First-principles data

Compound & Space group & Case & Method & Remark & Result \\
\hline
HgGaTeI & P3m1 & sheet, 1 layer & mBEEF & - & CBM effective mass 0.14 m0 \\
SrPdAs & P63/mmc & (11-20) surface, 4.2 Å film & DFT (r2SCAN) & doubtful: it includes the strain energy of another functional's geometry & specific surface energy 1.03 J/m² \\
CaOBr & C2/m & freestanding sheet, thickness of 2 layers & r2SCAN+D3(BJ) & - & energy of cleavage 0.22 J/m² \\
ordered MoSe$_{0.5}$Te$_{1.5}$ & Cm & freestanding sheet, thickness of 2 layers & rVV10 & - & CBM effective mass 0.75 m0 \\
Hf$_{3}$Ni$_{2}$Ge$_{4}$ & C2/m & - & DFT (r2SCAN) & - & V/N 16.1 Å^3/atom \\
MgMnAu2 & P4/mmm & (110) surface, 6.8 Å film & DFT (r2SCAN) & - & calculated E$_{gap}$ 0.00 eV \\
BiSbSeTe$_{2}$ & R$\bar{3}$m & freestanding sheet, thickness of 2 layers & r2SCAN+D4 & - & energy of cleavage 0.25 J/m² \\
YCoC & P4$_{2}$/mmc & O incorporated on the C sublattice, on 1 of 8 sublattice sites & rMS-RPBEl & - & electronic density of states near the Fermi level (within about 0.4 eV) 0.489 states/eV per atom; spin polarisation near the Fermi level -30.59 %; largest on-site spin moment 1.460 μB \\
MoNCl3 & P-1 & neutral Mo vacancy (site 2 of 2), 40-atom cell, from the pure elements & mBEEF & doubtful: it includes the strain energy of another functional's geometry & energy of formation 7.40 eV \\
cubic Pu$_{3}$Ga & - & (111)-oriented surface, d$_{slab}$ = 5.1 Å & PBEsol+SOC & not the ground state & net spin moment 3.86 μB/atom \\
LaInOSe2 & P4/nmm & (100) surface, 8.2 Å film & N12 & - & E$_{vac}$ − E$_{CBM}$ 2.97 eV \\
Nb$_{2}$CoSi$_{2}$ & C2/m & (010)-oriented surface, d$_{slab}$ = 7.3 Å & HSE12s & - & electronic density of states near the Fermi level (within about 0.2 eV) 0.466 states/eV per atom \\
VCrIrSi & F-43m & In substituting for Si, 12.5% In & DFT (r2SCAN) & - & electronic density of states near the Fermi level (within about 0.4 eV) 0.472 states/eV per atom \\
BaMg$_{2}$As$_{2}$O$_{8}$ & R$\bar{3}$ & - & DFT-PBEsol & - & calculated max. energy gap near E$_{F}$ 3.661 eV; calculated energy gap between occupied and unoccupied states 3.661 eV \\
Cd3Zn4O7 & Cm & Mg substituting for Zn (site 1 of 4), 1 in 12 & DFT-PBEsol & - & calculated energy gap between occupied and unoccupied states 0.000 eV \\
TaCo$_{2}$Ni & P4/mmm & - & BEEF-vdW & - & electronic density of states near the Fermi level (within about 0.4 eV) 0.634 states/eV per atom; spin polarisation near the Fermi level -43.78 %; largest on-site spin moment 0.439 μB \\